- theta-Al2O3 (C2/m), Hf on Al's site next to Mg on Al's site, charge -1, spin 1/2, on the Al site with 6 O at a mean 1.93 Å and the Al site with 6 O at a mean 1.93 Å, about C1 symmetry, nucleus: Mg with 6 O at 1.97 to 2.19 Å, part of the defect, 3.15 Å from the atom with the most spin: HSE06 (remark: the isotropic part lacks core polarization) A_iso(²⁵Mg) 0.09 MHz, ²⁵Mg axial hyperfine parameter b (A∥ = a + 2b) -0.08 MHz
- MgO (Fm-3m), Sn on Mg's site, charge +1, spin 1/2, about Oh symmetry, nucleus: Mg with 6 O at 2.09 to 2.11 Å, 5.96 Å from the atom with the most spin, mean of 12 alike: PBEsol on HSE06 geometries (remark: this charge is never the stable one; the isotropic part lacks core polarization) A_iso(²⁵Mg) -1.12 MHz, ²⁵Mg axial hyperfine parameter b (A∥ = a + 2b) -0.02 MHz
- hexagonal BN, Mg_B defect, at the measured lattice, charge +1, spin 1, about C3v symmetry, nucleus: Mg with 4 N at 1.99 to 2.11 Å, part of the defect, 1.99 Å from the atom with the most spin: DD-PBE0 on HSE06 geometries (remark: the isotropic part lacks core polarization) A_iso(²⁵Mg) 7.90 MHz, ²⁵Mg axial hyperfine parameter b (A∥ = a + 2b) 0.16 MHz